ordered Mg0.75Cd0.25Te in P-43m, Ti_Cd defect, an ordered alloy by HSE06 (remark: this method missed its lab check on levels) => emission linewidth at 300 K for electron capture by the +1 charge state 0.31 eV